Al4NPAs2 (Amm2, #38) | HISS | computed smallest direct gap: 0.403 eV | hole mass (harmonic mean over directions): 0.311 m_e
CsAgMgTe2 (I-4m2) | HSE06 hybrid DFT | computed smallest direct gap: 2.479 eV
ordered Mg0.5Cd0.5O (R-3m, #166) | HSE06 hybrid DFT | computed smallest direct gap: 3.411 eV
ordered Ga0.5Al0.5As (Pmm2, #25), cell parameters taken from GaAlP2 | HSE06 hybrid DFT | computed smallest direct gap: 1.822 eV
MgSc2SnN4 (I-42m) | HSE06 hybrid DFT | computed smallest direct gap: 3.741 eV | hole mass (harmonic mean over directions): 1.543 m_e | shear modulus (Hill average): 53.14 GPa | Young's modulus (Hill average): 141.6 GPa | elastic constant C11: 177.0 GPa | elastic constant C12: 122.1 GPa
ordered Cs2S0.5Se0.5 (P4/mmm, #123) | r2SCAN meta-GGA | computed smallest direct gap: 2.216 eV
SiC (P42/mnm) | B1WC | computed smallest direct gap: 3.872 eV | energy relative to the P63mc structure: 93.72 meV/atom [measured: SiC (cubic, F-43m): smallest direct gap 6.0 eV (300 K)]
Al3BP4 (Amm2) | r2SCAN meta-GGA | computed smallest direct gap: 1.273 eV